Q: What does r²SCAN, of the electrons alone, at long wavelengths give for ThGe2N4 [I-4]?
A: The refractive index n is 2.446 and the double refraction is 0.095.

Q: What does r²SCAN give for hexagonal Cd1 Cs1 F3 [P63/mmc] (remark: without LO-TO splitting)?
A: The ω_max(Γ) is 514 1/cm.

Task: estimate the r²SCAN result for orthorhombic Lu2 Ni2 Sn1 [Immm].
Answer: r2SCAN resistivity of a square wire of width 8 nm at 300 K 34.2 uOhm cm

Task: estimate the r²SCAN, of the electrons alone, at long wavelengths result for monoclinic Ga3 Si6 Tc5 Zn1 [Cm].
Answer: refractive index n 4.490 and double refraction 0.453